Calculated properties

Rb2MoOBr5 [I4mm] by r2SCAN+U+rVV10 -> valence-band separation E_v1 − E_v2 within the VBM spin channel 0.00 eV
Al2 Br8 In1 [No. 12] by r2SCAN+rVV10 -> valence-band separation E_v1 − E_v2 within the VBM spin channel 1.70 eV